First-principles data

Calculations on a neutral Ge-on-S antisite (site 4 of 4) in KLaGeS4 (P21) (28-atom cell, from the pure elements) with HSE06 yield a ΔE_f of 3.93 eV. Calculations on a neutral strontium-site vacancy (site 2 of 2) in Sr2NiCu (R3m, No. 160) (relative to the pure elements, supercell of 28 atoms) with GGA-PBEsol yield a ΔE_f of 2.20 eV.